Computed values

With r2SCAN+rVV10, we obtain for Bi at the Sn position in SnSi4C5 (No. 156) (1 of 4 replaced) a total magnetic moment per cell of 1 μB and a largest local magnetic moment (spin contribution) of 0.291 μB.
With AM05, we obtain for a neutral N vacancy in trigermanium tetranitride (Ge3N4) (No. 220) (28-atom host supercell) a total magnetic moment per cell of 0.917 μB and a largest local magnetic moment (spin contribution) of 0.145 μB.
With PBE+rVV10L, we obtain for Bi substituting for Te in Ga4TeSeS2 (P3m1) (1 in 4) (remark: doubtful: the moment doesn't fit the electron count, so bands are partly filled on this k-mesh) a total magnetic moment per cell of 0.554 μB and a largest local magnetic moment (spin contribution) of 0.138 μB.
With WC, we obtain for a neutral Pt vacancy in NiPtF6 (R-3) (32-atom cell) a total magnetic moment per cell of 6 μB and a largest local magnetic moment (spin contribution) of 1.578 μB.
Calculations on a neutral Mg vacancy in MgCN2 (R-3m) (32-atom cell) with mBJ yield a total magnetic moment per cell of 2 μB and a largest local magnetic moment (spin contribution) of 0.203 μB.
With HSE06 hybrid DFT, we obtain for N at the Se position (next to 3 Mo) in MoWSe4 (No. 187) (1 of 16 replaced) (remark: doubtful) a total magnetic moment per cell of 0.500 μB and a largest local magnetic moment (spin contribution) of 0.095 μB.
With HSEsol, we obtain for a neutral Al vacancy (next to 1 As and 3 P) in Al3Ga3P5As (No. 1) (24-atom host supercell) (remark: doubtful) a total magnetic moment per cell of 0.500 μB and a largest local magnetic moment (spin contribution) of 0.208 μB.
Calculations on Cd at the Tl position in TlMgH3 (No. 221) (1 of 8 replaced) with DFT-LDA (remark: doubtful) yield a total magnetic moment per cell of 0.406 μB and a largest local magnetic moment (spin contribution) of 0.109 μB.
Calculations on a neutral Na vacancy (11-fold site) in hexagonal trisodium antimonide (24-atom host supercell) with r2SCAN meta-GGA (remark: doubtful) yield a total magnetic moment per cell of 0.414 μB and a largest local magnetic moment (spin contribution) of 0.029 μB.
Calculations on Ru at the Co position (site 3 of 4) in Co8GeSi7 (No. 146) (12.5% Ru doping) with DFT (PBE) (remark: doubtful: the moment doesn't fit the electron count, so bands are partly filled on this k-mesh) yield a total magnetic moment per cell of 0.832 μB and a largest local magnetic moment (spin contribution) of 0.190 μB.
Calculations on Cu at the Mg position in ZnMgO2 (No. 156) (1 of 9 replaced) with r2SCAN meta-GGA yield a total magnetic moment per cell of 1 μB and a largest local magnetic moment (spin contribution) of 0.671 μB.
With DFT (PBE), we obtain for Pb at the Ga position (site 3 of 3) in Al4Ga3P7 (No. 160) (1 of 9 replaced) (remark: doubtful) a total magnetic moment per cell of 0.013 μB and a largest local magnetic moment (spin contribution) of 0.001 μB.